GGA-PBEsol run on Hf2Sb (space group No. 139) finished: intrinsic resistivity at 300 K = 36.3 micro-ohm cm
r²SCAN run on RhIr2Al4 (space group No. 166) finished: intrinsic resistivity at 300 K = 13.2 micro-ohm cm
GGA-PBEsol run on metallic silver (Ag) (space group No. 225) finished: intrinsic resistivity at 300 K = 1.6 micro-ohm cm [observed: resistivity 1.6 μΩ cm (300 K)]
r²SCAN run on TiMo3 (space group No. 71) finished: intrinsic resistivity at 300 K = 8.9 micro-ohm cm
r²SCAN run on Nb4GeC2Sb (space group No. 187) finished: intrinsic resistivity at 300 K = 36.7 micro-ohm cm
GGA-PBEsol run on Ba2SrNa (space group No. 99) (remark: doubtful) finished: intrinsic resistivity at 300 K = 79.7 micro-ohm cm
r²SCAN run on YSc2Ni3 (space group No. 123), fixed YSc2Pd3 cell finished: intrinsic resistivity at 300 K = 20.7 micro-ohm cm
GGA-PBEsol run on HfNbMo2 (space group P4/mmm) finished: intrinsic resistivity at 300 K = 12.0 micro-ohm cm
GGA-PBEsol run on ordered NbW0.5Mo0.5 (space group No. 123) finished: intrinsic resistivity at 300 K = 4.4 micro-ohm cm
GGA-PBEsol run on BaTaO3 (space group Pm-3m) finished: intrinsic resistivity at 300 K = 9.0 micro-ohm cm
GGA-PBEsol run on Sc3B4 (space group No. 71) finished: intrinsic resistivity at 300 K = 29.6 micro-ohm cm
GGA-PBEsol run on Ti2ZnGa (space group No. 139) finished: intrinsic resistivity at 300 K = 24.1 micro-ohm cm
GGA-PBEsol run on ordered Hf0.5Ti0.5Al (space group No. 123) finished: intrinsic resistivity at 300 K = 23.2 micro-ohm cm
GGA-PBEsol run on LaCuIn3 (space group No. 107) finished: intrinsic resistivity at 300 K = 21.4 micro-ohm cm
GGA-PBEsol run on Sr2Sc (space group No. 139) (remark: doubtful) finished: intrinsic resistivity at 300 K = 137.9 micro-ohm cm
GGA-PBEsol run on Mg3Ir2RhAl3 (space group No. 189) finished: intrinsic resistivity at 300 K = 16.4 micro-ohm cm